Computed values

r²SCAN+rVV10 predicts that germanium and cerium co-doped tetragonal-phase Hf0.5Zr0.5O2 (P42/nmc), at 6.25% and 6.25% of cation sites, respectively (cell and ions relaxed to zero stress, single Hf14Zr14Ge2Ce2O64 SQS cell) has a density of 8.128 g/cm³ and an effective polar phonon frequency of 249 cm-1.
LAK on r²SCAN geometries predicts that an O atom (neighbours Ga at 1.88 Å (which has 4 O), Ga at 1.99 Å (4 O), In at 2.21 Å (4 O); 5.85 Å from the defect) at an O vacancy holding one H (charge 0; as H on metal; the missing O was bonded to 4 In; nearest metals In at 2.0 Å, In at 2.3 Å, In at 2.4 Å, Ga at 3.4 Å and Ga at 3.6 Å) in amorphous In-Ga oxide (In:Ga = 1:2) (remark: a learned potential made the glass; it may ionize in a larger cell; this form is never the stable one in HSE06) has a net s spin on the atom (in its PAW sphere) of 0.010 electrons and a net p spin on the atom (in its PAW sphere) of 0.021 electrons.
HSE06 predicts that Al_Hf–Li_i in monoclinic hafnium oxide [#14] (charge +1, spin 1/2, about C1 symmetry, nucleus: Li with 5 O at 1.88 to 2.08 Å, 1 Al at 2.41 Å and 2 Hf at 2.76 to 2.84 Å, part of the defect, 1.92 Å from the atom with the most spin) has an isotropic ⁷Li hyperfine coupling a of -2.49 MHz, an axial ⁷Li hyperfine coupling b (A∥ = a + 2b) of 1.99 MHz, a quadrupole coupling eQVzz/h of ⁷Li of 0.16 MHz, a net spin on the atom (in its Voronoi cell) of -0.004 electrons and a net p spin on the atom (in its PAW sphere) of -0.001 electrons.
LAK on r²SCAN geometries gives an O atom (of a hydroxyl; neighbours Ga at 2.03 Å (which has 5 O), Ga at 2.06 Å (5 O), In at 2.49 Å (5 O); H at 0.983 Å; 0.98 Å from the defect) at interstitial H (charge -1; as a hydroxyl; nearest metals Ga at 2.4 Å, Ga at 2.5 Å, Ga at 2.6 Å, Ga at 3.0 Å and In at 3.1 Å) in amorphous In-Ga-Zn oxide (In:Ga:Zn = 1:4:1) (remark: such values missed their lab check; a learned potential made the glass; metals trap two of the electrons, and in HSE06 such forms are almost never as stable as charge +1) a quadrupole coupling C_Q of ¹⁷O of -6.01 MHz and a field-gradient asymmetry η of 0.25.